Calculated properties

Task: estimate the r2SCAN result for the (001) surface of TaW3B4 (space group Imm2).
Answer: adsorption energy of whole NH3 in r2SCAN -1.22 eV

Task: estimate the r2SCAN result for Nd5NSe4(10-110) surface (space group R-3m, #166).
Answer: adsorption energy of whole NH3 in r2SCAN -0.83 eV

Q: What does r2SCAN give for ScAs(10-10) surface (space group P63/mmc, #194)?
A: The adsorption energy of whole NH3 in r2SCAN is -1.04 eV.

Task: estimate the r2SCAN result for the (100) surface of LuNi4Sn (space group F-43m).
Answer: adsorption energy of whole NH3 in r2SCAN -1.13 eV

Q: What does r2SCAN give for the (102) surface of GaAl3Sb4 (space group I-42m)?
A: The adsorption energy of whole NH3 in r2SCAN is -1.51 eV.

Task: estimate the r2SCAN result for the (112) surface of Li2GaAlGe2 (space group P-4m2).
Answer: adsorption energy of whole NH3 in r2SCAN -0.96 eV

Q: What does r2SCAN give for perovskite SmTiO3(100) surface?
A: The adsorption energy of whole NH3 in r2SCAN is -0.92 eV.

Q: What does r2SCAN give for Ca6PbSiO2(110) surface (space group Fm-3m, #225)?
A: The adsorption energy of whole NH3 in r2SCAN is -0.78 eV.